DFT (PBEsol) gives MgCu₂SiS₂Se₂ [Fmm2, #42] (remark: without LO-TO splitting) a highest phonon wavenumber at q = 0 (without LO–TO splitting) of 462 cm-1.
HSE06 hybrid DFT predicts that the lead aluminum oxide PbAl₂O₄ [P6₃22, #182] has a calculated Eg of 4.42 eV.
DFT-LDA gives ordered Rb₀.₅Cs₀.₅Br [R3̄m, #166] a ΔEf of -2.01 eV atom⁻¹.
HSE06 hybrid DFT gives the strontium tin hydride SrSnH₆ [Fm3̄m, #225] a calculated minimum direct band gap of 3.241 eV.